Computed values

| Crystal | Symmetry | System | Functional | Remark | Result |
|---|---|---|---|---|---|
| amorphous InGaZnO$_{4}$ quenched at 3 K/ps | - | O atom (bonded to 1 In and 3 Zn; 3.40 Å from the defect) at interstitial H (charge +1; as a hydroxyl; nearest metals Ga at 2.3 Å, Ga at 2.7 Å, In at 2.8 Å, Zn at 2.9 Å and In at 3.0 Å) | r²SCAN | such values missed their lab check; a learned potential made the glass; includes a lasting rearrangement of the glass | electric quadrupole coupling constant C_Q of the O-17 nucleus -2.16 MHz; EFG asymmetry parameter η 0.52 |
| gas-phase reaction MoO2F2 + H2 → MoO2HF + HF | - | - | PBE0-D3(BJ) | not checked against measurements | 298 K reaction enthalpy 113.4 kJ/mol; molar reaction entropy Δ_rS_m at 298 K and 1 bar 30 J/(mol K) |
| the gas-phase dissociative electron attachment e⁻ + AgS → Ag + S⁻ | - | - | B2GP-PLYP-D3(BJ)//ωB97X-D3(BJ) | not checked against measurements | thermochemical threshold at 0 K 0.21 eV |
| otherwise adsorbate-free GaN(11-20) surface | - | reaction H2(g) + Cl* → H* + HCl(g) (exchange with a surface group; the molecule's H atom bonds to the surface group's Cl atom, and the rest of the molecule stays on the surface) at a surface Ga atom, with an H-terminated N neighbour, 1.14 nm² supercell | r2SCAN+rVV10 | the saddle covers only part of the step | Bader charge of the reacting Ga atom at the transition state 1.62 e; Bader charge of the reacting Cl atom at the transition state -0.66 e |
| iridium | Fm-3m | pair of carbon interstitials, cell with 108 lattice sites, solute–solute distance 4.11 Å, 1 bridging host atom, both C atoms 6-fold coordinated to Ir | r²SCAN | - | change in relaxation volume upon pair formation 0.6 Å3; maximum displacement d$_{max}$ of the host atoms 0.16 Å; C Bader charge -0.62 e; d$_{min}$(C-Ir) 1.96 Å |
| aluminium nitride | - | zinc–hydrogen defect pair ($\mathrm{Zn_{Al}}$–$\mathrm{H_{i}}$), ground-state structure at each charge state q | HSEsol | not checked against measurements | defect relaxation volume for q = 0 7.9 Å3; strain derivative of the formation energy in charge state 0 under tensile biaxial strain in the (001) plane -108 meV/%; dE_f/dε (uniaxial stress ∥ [100], tensile ε > 0, q = 0) -38 meV/% |
| clean Ru(0001) vs. a-Si$_{3}$N$_{4}$ bearing 4.3 NH$_{2}$/nm² and 4.3 NH/nm² | - | initial uptake of bis(2,4-dimethylpentadienyl)ruthenium after the inhibitor acetylacetone (enol) (100 Pa; a full layer wherever it stays), partial pressure of the precursor: 10 Pa | transition-state theory on rev-vdW-DF2//r2SCAN+rVV10 (no better than guessing on published processes) | this method missed its lab check on sticking probabilities; first steps on ideal surfaces, not a film's selectivity; one patch of a glass that a learned potential made; the slab has a lower form; this approach missed its lab check on selectivity; uptake on Ru(0001) may be too high | log10 of the relative uptake rate on Ru(0001) versus Si$_{3}$N$_{4}$ at 150 °C 2.2; log10 of the relative uptake rate on Ru(0001) versus Si$_{3}$N$_{4}$ at 250 °C 0.2; log10 of the relative uptake rate on Ru(0001) versus Si$_{3}$N$_{4}$ at 350 °C -0.3 |
| the gas-phase dissociative electron attachment e⁻ + Cu(CO)3 → Cu(CO)2⁻ + CO | - | - | CCSD(T)//ωB97X-D3(BJ) | not checked against measurements | thermochemical threshold at 0 K 0.04 eV |
| tetragonal (P42/nmc) Hf0.5Zr0.5O2 with Ge on 25% of the cation sites | - | stress-free, one quasi-random Hf12Zr12Ge8O64 cell | LDA | the same calculation in r2SCAN+rVV10 missed its lab check; the monoclinic phase is strongly distorted; the tetragonal cell is distorted, and is tetragonal only on average | energy referenced to the monoclinic P2_1/c phase -6.3 meV per formula unit |
| W(CO)$_{6}$ on an otherwise clean Co(0001) surface | - | coverage 1.19 per nm², reacted: split into WC5O5 (on Co) and CO (on Co), 1 W-C bond opened | r2SCAN+rVV10 | this method missed its lab check; other products may be lower | reactive adsorption energy from the gas (negative if exothermic) -2.93 eV |
| rock salt-type AlN:In (4.17% of cations) | - | fully relaxed, single Al$_{46}$In$_{2}$N$_{48}$ SQS | PBEsol | the same calculation in r2SCAN+rVV10 missed its lab check | energy above the wurtzite phase 266.5 meV per formula unit |
| Ru(CH3C(O)CHC(CH2)O)(acac)(CO)2 adsorbed on Ru(10-15) | - | acac: acetylacetonate | optB88-vdW//rev-vdW-DF2 | the same calculation in rev-vdW-DF2 missed its lab check | formation energy relative to Ru(s), CH$_{4}$(g), H$_{2}$O(g) and H$_{2}$(g) 9.13 eV |